{"formula": "the reaction ZnF* → Zn* + F* on Pt(111)", "xc": "rev-vdW-DF2", "Zn-F distance in the transition state (breaking bond) [Å]": 3.62, "magnitude of the transition state's imaginary frequency (rigid slab) [cm-1]": 57, "net Bader charge on the adsorbate in the transition state [e]": -0.03, "zero-point correction to the forward barrier [eV]": -0.01}